DFT results

* isolated system of one neutral bromine atom and one neutral niobium atom, lowest-energy state found, with respect to the isolated atoms: scalar-relativistic r2SCAN (remark: not checked against measurements) interatomic potential at 2.2 Å -3.536 eV
* Br atom transfer from adsorbed SiBr₂I to the Si-terminated TaSi₂(101̄2) surface, leaving SiBrI*: RPBE//rev-vdW-DF2 (remark: not checked against measurements) energy change of the surface reaction, each species adsorbed on its own -0.19 eV
* the reaction SiH3Cl* → SiH3* + Cl* on Ru/Si-terminated CsCl-type RuSi(110): harmonic transition-state theory on RPBE//rev-vdW-DF2 (remark: the saddle has no imaginary mode on a rigid slab; it probably has a faster way to split) log10 of the forward rate coefficient in s⁻¹ at 200 °C 2.4, log10 of the forward rate coefficient in s⁻¹ at 300 °C 4.2, log10 of the forward rate coefficient in s⁻¹ at 400 °C 5.5, log10 of the reverse rate coefficient in s⁻¹ per surface site at 300 °C, for unit coverages of the reacting species 8.1, log10 of the reactive sticking probability at 300 °C -4.3
* gas-phase dissociative ionization e⁻ + NbO(OMe) → Nb(OMe)⁺ + O + 2 e⁻: CCSD(T)//ωB97X-D3(BJ) (remark: not checked against measurements; some of this molecule's thresholds have a large triples correction) thermochemical threshold at 0 K 13.70 eV
* diamond-cubic Ge in Fd3̄m, cubic, point defect Ni_Ge: r2SCAN with HSE06 band edges (remark: a further charge may be stable; this method missed its lab check) most positive stable charge state 0.00 e
* gas-phase reaction Ta(NtBu)(NEtMe)3 → Ta(NtBu)(NEtMe)2 + NEtMe: r2SCAN-D4//PBE0-D3(BJ) (remark: not checked against measurements) BDE_298 354.7 kJ/mol
* La_Al in the TiN(001)/a-Al₂O₃/TiN(001) stack, 3.0 Å from the electrode surface plane at interface 1, coordinated by 4 O, 8.6×10¹³ cm⁻²: DFT-HSE06 (remark: one site in one model; includes a wider rearrangement of the stack; a hybrid's energy for a metal is a doubtful reference; not checked against measurements) formation energy at the electrode's Fermi level (against double hcp La and fcc Al) -0.77 eV
* gas-phase dissociative ionization e⁻ + Ir(acac)(cod) → Ir(cod)⁺ + acac + 2 e⁻, acac: acetylacetonato, cod: 1,5-cyclooctadiene: PBE0-D3(BJ)//ωB97X-D3(BJ) (remark: not checked against measurements) thermochemical threshold at 0 K 10.84 eV
* clean ruthenium (0001) surface, reaction Ru(tmm)(CO)3 → Ru(tmm)(CO)2* + CO* (Ru(tmm)(CO)3 = tricarbonyl(trimethylenemethane)ruthenium) at a full inhibitor layer of benzenethiol (bound by PhSH → C6H5* + S* + ½ H2; 1.9 per nm²), 1.57 nm² slab cell, gas phase at 10 Pa: transition-state theory on optB88-vdW//r2SCAN+rVV10 (remark: not checked against measurements; from a constrained structure, not a true saddle; the inhibitors move aside, over an unknown barrier; the top may be a constrained point on the way into the layer; with estimated vibrations) activation energy for reaction out of the adsorbed state from the Arrhenius equation at 250 °C 0.90 eV, log10 of the forward rate constant from the adsorbed state (s⁻¹) at 250 °C 4.2, log10 of the rate constant of the reverse reaction in s⁻¹ at 250 °C -3.2, log10 of the probability of reaction per gas-surface collision at 250 °C -7.6
* gaseous Fe(PF3)⁻, quartet, anion of: (trifluorophosphine)iron: PBE0-D3(BJ)//ωB97X-D3(BJ) (remark: the doublet is spin-contaminated, so the true gap may differ much) Eel(doublet) − Eel(quartet) 0.43 eV
* reaction C₂H₅Cl(g) + e⁻ → CH₂Cl⁺(g) + CH₃⁻(g) + e⁻, parent molecule: chloroethane: CCSD(T)//ωB97X-D3(BJ) (remark: not checked against measurements) thermochemical threshold at 0 K 12.41 eV
* adsorbed SiF₃I on the Mo–Si-terminated t-MoSi₂(110) surface (t = tetragonal): r2SCAN+rVV10//rev-vdW-DF2 (remark: the same calculation in rev-vdW-DF2 missed its lab check) E_ads (negative if bound) -0.83 eV, E_f (vs. HF(g), SiH₄(g), HI(g), H₂(g)) -5.56 eV
* amorphous HfO₂ with 6.7 OH groups/nm², Hf atom (bonded to 4 Cl, and to 2 O of the surface) of intact adsorbed HfCl4, surface coverage 0.84 nm⁻²: r2SCAN ΔSCF on r2SCAN+rVV10 geometries (remark: its lab check passed, but had no case like this; one small patch, and a learned potential made the glass; its calibration, in a metal, may not carry over; less sure for a transition metal in a compound) Hf 4f7/2 XPS peak position on a binding-energy scale zeroed at the adsorbate-free surface's vacuum level and calibrated with one measured line 21.77 eV
* isolated system of one neutral titanium atom and one neutral tin atom, for the lowest-energy unrestricted determinant found: scalar-relativistic r2SCAN expectation value of the S² operator with the atoms 0.6 Å apart 2.02, expectation value of the S² operator with the atoms 0.7 Å apart 2.02, expectation value of the S² operator with the atoms 0.8 Å apart 2.02, expectation value of the S² operator with the atoms 0.9 Å apart 2.02, expectation value of the S² operator with the atoms 1 Å apart 2.02, expectation value of the S² operator with the atoms 1.1 Å apart 2.12
* solid W(C4H6)(CO)4 (C4H6 has SMILES C=CC=C), hypothetical P1̄ molecular crystal with 2 formula units in the primitive cell, packing taken from the Cr analog: r2SCAN-D4//rev-vdW-DF2 (remark: the same calculation in rev-vdW-DF2 missed its lab check on differences between like compounds; melting and decomposition are ignored; this method overstates metal-organics' vapor pressures, on average over tenfold) log₁₀[p_vap(0 °C)/Pa] 0.6, log₁₀[p_vap(25 °C)/Pa] 1.8, log₁₀[p_vap(50 °C)/Pa] 2.9, log₁₀[p_vap(100 °C)/Pa] 4.6, equilibrium sublimation temperature at p = 1 Torr 304 K
* non-crystalline Si₃N₄ with 4.3 surface NH₂ and 4.3 surface NH per square nanometer, reaction [C11H19O2]* + HfCl4 → Cl* + [C11H19O2]HfCl3 at a full inhibitor layer of 2,2,6,6-tetramethyl-3,5-heptanedione (enol) (bound by Hthd + NH2* → C11H19O2* + NH3; 1.7 per nm²), less one molecule per cell,, slab cell with a surface area of 1.16 nm²: rev-vdW-DF2//r2SCAN+rVV10 (remark: not checked against measurements; its edge-sharing tetrahedra may be unusually reactive; one patch of a glass that a learned potential made; the reference layer relaxed to a lower form; the slab has a lower form) transition-state energy relative to the separated reactants 0.72 eV, activation energy from the adsorbed state 2.40 eV, ΔEr for forming the adsorbed products from the non-interacting reactants -1.24 eV, reaction energy from the separated reactants to the separated products -0.50 eV